DFT results

DFT (r2SCAN) run on TaNbVO₆ (space group #8) finished: magnetic moment per atom = 0.33 μB per atom